| Crystal | Case | Method | Remark | Molecular adsorption energy (negative if bound) [eV] |
|---|---|---|---|---|
| a-SiO2 with an OH site density of 4.1 sites/nm² | (cyclopentadienyl)trimethoxohafnium adsorbed, A = 1.45 nm² per cell | optB88-vdW//r²SCAN+rVV10 | not checked against measurements; one patch of a glass that a learned potential made; the slab has a lower form | -1.67 |